DFT results

Q: What does optB88-vdW//r²SCAN+rVV10 give for the reaction O-[C4H12NSi]* + Ru(EtCp)(NC4H4) → O-Ru(NC4H4)* + [C4H12NSi]EtCp (Ru(EtCp)(NC4H4) = (ethylcyclopentadienyl)(pyrrolyl)ruthenium) at a full inhibitor layer of bis(dimethylamino)dimethylsilane (bound by SiMe2(NMe2)2 + H* → SiC4H12N* + C2H7N; 2.1 per nm²), less one molecule per cell, on amorphous SiO2 with 4.1×10¹⁴ OH/cm² (1.45 nm² cell) (remark: not checked against measurements; from a constrained structure, not a true saddle; one patch of a glass that a learned potential made; the reference layer relaxed to a lower form; the slab has a lower form)?
A: The apparent activation energy relative to the separated reactants is 3.58 eV and the barrier height measured from the adsorbed state is 4.95 eV.

Task: estimate the rev-vdW-DF2//r²SCAN+rVV10 result for the reaction [C2H5O]* + Mo(cht)(CO)3 → [C2H5O]Mo(cht)(CO)2* + CO (Mo(cht)(CO)3 = tricarbonyl(cycloheptatriene)molybdenum) at a full inhibitor layer of ethanol (bound by EtOH + OH* → C2H5O* + H2O; 5.4 per nm²) on amorphous Al2O3 with 7.2×10¹⁴ OH/cm² (1.11 nm² cell) (remark: not checked against measurements; a spectator ligand has slipped on or left its metal; an unconfirmed saddle; one patch of a glass that a learned potential made; the slab has a lower form).
Answer: apparent activation energy relative to the separated reactants 2.07 eV and barrier height measured from the adsorbed state 2.63 eV